Simulation summary

gaseous SeOCl, name: chlorooxoselenium by CCSD(T)//ωB97X-D3(BJ) (remark: a ground state's spin is unsure) => electron affinity (adiabatic) 2.10 eV
gaseous ZrHCl2, name: dichlorohydridozirconium by CCSD(T)//ωB97X-D3(BJ) (remark: not checked against measurements; a ground state's spin is unsure) => electron affinity (adiabatic) 1.28 eV, anion vertical detachment energy 1.45 eV
gaseous Rh(O)H, name: hydridooxorhodium by ωB97M-V//ωB97X-D3(BJ) (remark: not checked against measurements; a ground state's spin is unsure) => electron affinity (adiabatic) 1.75 eV, anion vertical detachment energy 1.82 eV
gaseous SiHEt, name: ethylhydridosilicon by r2SCAN-D4//ωB97X-D3(BJ) (remark: this method's mean absolute error is over its lab check's limit) => electron affinity (adiabatic) 1.00 eV
gaseous Ru(C6H6)(cod), name: (benzene)(1,5-cyclooctadiene)ruthenium by ωB97M-V//ωB97X-D3(BJ) (remark: not checked against measurements; the ion is at best metastable) => electron affinity (adiabatic) -0.47 eV, anion vertical detachment energy 0.24 eV
gaseous BCl3(NH3), name: amminetrichloroboron by B2GP-PLYP-D3(BJ)//ωB97X-D3(BJ) (remark: not checked against measurements; the ion is at best metastable; a dipole-bound anion wouldn't show in this basis) => EA_ad (anion is a loosely bound fragment complex) -0.25 eV
gaseous Ir(PF3), name: (trifluorophosphine)iridium by CCSD(T)//ωB97X-D3(BJ) (remark: not checked against measurements; includes a large, rough spin-orbit shift; a ground state's spin is unsure) => electron affinity (adiabatic) 1.42 eV, anion vertical detachment energy 1.66 eV
gaseous CH2=C=O, name: ketene by B2GP-PLYP-D3(BJ)//ωB97X-D3(BJ) (remark: the ion is at best metastable) => electron affinity (adiabatic) -0.34 eV
gaseous Al2Cl6, name: aluminium trichloride dimer by r2SCAN-D4//ωB97X-D3(BJ) (remark: not checked against measurements) => adiabatic electron affinity (rearranged anion) 1.82 eV, vertical photodetachment energy of the anion in its rearranged form 4.80 eV
gaseous ZrF4(OMe2), name: (dimethyl ether)tetrafluorozirconium by PBE0-D3(BJ)//ωB97X-D3(BJ) (remark: not checked against measurements; the ion is at best metastable; a dipole-bound anion wouldn't show in this basis) => electron affinity (adiabatic) -0.08 eV
gaseous c-C5F8, name: octafluorocyclopentene by PBE0-D3(BJ)//ωB97X-D3(BJ) (remark: this method's mean absolute error is over its lab check's limit) => electron affinity (adiabatic) 0.87 eV
gaseous Mo(O)H, name: hydridooxomolybdenum by PBE0-D3(BJ)//ωB97X-D3(BJ) (remark: not checked against measurements; a ground state's spin is unsure) => electron affinity (adiabatic) 1.21 eV, anion vertical detachment energy 1.29 eV
gaseous Rh(OMe), name: methoxorhodium by PBE0-D3(BJ)//ωB97X-D3(BJ) (remark: not checked against measurements; a ground state's spin is unsure) => electron affinity (adiabatic) 1.00 eV
gaseous WOF, name: fluorooxotungsten by r2SCAN-D4//ωB97X-D3(BJ) (remark: not checked against measurements; a ground state's spin is unsure) => electron affinity (adiabatic) 1.44 eV, anion vertical detachment energy 1.58 eV
gaseous ZnEt(NEtMe), name: ethyl(ethylmethylamido)zinc by B2GP-PLYP-D3(BJ)//ωB97X-D3(BJ) (remark: not checked against measurements; the ion is at best metastable) => electron affinity (adiabatic) -0.37 eV, anion vertical detachment energy 0.35 eV
gaseous VI, name: vanadium monoiodide by B2GP-PLYP-D3(BJ)//ωB97X-D3(BJ) (remark: not checked against measurements; a ground state's spin is unsure) => electron affinity (adiabatic) 1.25 eV